Simulation summary

formula  symmetry  case  functional  result
TiNi5  -  thin (010)-oriented layer, ≈10 Å thick, Ni → Au substitution at the outermost Ni sites  DFT (PBEsol)  average nearest-neighbor distance ⟨dNN⟩ 2.515 Å; nearest-neighbor distance between a substituted site and the rest of the film 2.626 Å
Ga2Al3Sb5  I-4m2, no. 119  (100) face, t_film = 6.5 Å  hybrid DFT (HSE06)  average nearest-neighbor distance ⟨dNN⟩ 2.656 Å; slab thickness between the outermost nuclei 4.872 Å; shortest interatomic distance 2.643 Å
BaAgGa3  I4mm  (100) surface, 9.0 Å film  DFT (r2SCAN)  average nearest-neighbor distance ⟨dNN⟩ 2.791 Å; slab thickness between the outermost nuclei 6.970 Å; shortest interatomic distance 2.561 Å
L12 Ni3In  -  (311) face, t_film = 6.7 Å  DFT (PBEsol)  average nearest-neighbor distance ⟨dNN⟩ 2.425 Å; slab thickness between the outermost nuclei 5.601 Å; shortest interatomic distance 2.325 Å
zirconium(IV) fluoride  P2_1/c, no. 14  (001) face, t_film = 11.5 Å  hybrid DFT (HSE06)  average nearest-neighbor distance ⟨dNN⟩ 2.014 Å; slab thickness between the outermost nuclei 12.27 Å; shortest interatomic distance 1.872 Å
Hf2PdNi3Al2  P3m1, no. 156  (11-20) face, t_film = 6.1 Å  DFT (r2SCAN)  average nearest-neighbor distance ⟨dNN⟩ 2.471 Å; slab thickness between the outermost nuclei 4.246 Å; shortest interatomic distance 2.353 Å
CaMg2P2O8  P-3, no. 147  (10-11) face, t_film = 11.5 Å  hybrid DFT (HSE06)  average nearest-neighbor distance ⟨dNN⟩ 1.646 Å; slab thickness between the outermost nuclei 10.31 Å; shortest interatomic distance 1.506 Å
CoNiCu3  -  thin (11-20)-oriented layer, ≈7 Å thick, Co → Ir substitution at the outermost Co sites  DFT (PBEsol)  average nearest-neighbor distance ⟨dNN⟩ 2.412 Å; thickness d from the bottommost to the topmost atom 6.256 Å; nearest-neighbor distance between a substituted site and the rest of the film 2.388 Å
VRuGa  I4mm  (100) surface, 10.5 Å film  DFT (r2SCAN)  average nearest-neighbor distance ⟨dNN⟩ 2.450 Å; slab thickness between the outermost nuclei 9.753 Å; shortest interatomic distance 2.301 Å
PdHg  P213  (001) surface, 5.2 Å film  DFT (r2SCAN)  average nearest-neighbor distance ⟨dNN⟩ 2.676 Å; slab thickness between the outermost nuclei 3.298 Å; shortest interatomic distance 2.676 Å
Ba3CaMg2  P4/mmm, no. 123  (110) face, t_film = 9.0 Å  DFT (r2SCAN)  average nearest-neighbor distance ⟨dNN⟩ 3.737 Å; slab thickness between the outermost nuclei 6.323 Å; shortest interatomic distance 3.588 Å
SrCuZnGe2  P4/nmm, no. 129  (100) face, t_film = 8.6 Å  DFT (r2SCAN)  average nearest-neighbor distance ⟨dNN⟩ 2.628 Å; slab thickness between the outermost nuclei 6.786 Å; shortest interatomic distance 2.383 Å